Simulation summary

gaseous La(NH2)2, name: diamidolanthanum
functional: ωB97M-V//ωB97X-D3(BJ)
contribution of lanthanum 6s atomic orbitals to the molecular orbital that loses an electron on vertical ionization: 70 %
contribution of lanthanum 5d atomic orbitals to the molecular orbital that loses an electron on vertical ionization: 18 %
share of the vertical-ionization hole orbital not accounted for by the isolated atoms' occupied shells: 11 %
RMS radius of the vertically ionized orbital: 2.4 Å

gaseous La(NH2), name: amidolanthanum
functional: ωB97M-V//ωB97X-D3(BJ)
remark: not a one-electron transition, so may not be a spectrum's first strong band
contribution of lanthanum 6s atomic orbitals to the molecular orbital that loses an electron on vertical ionization: 86 %
contribution of lanthanum 5d atomic orbitals to the molecular orbital that loses an electron on vertical ionization: 10 %
RMS radius of the vertically ionized orbital: 2.5 Å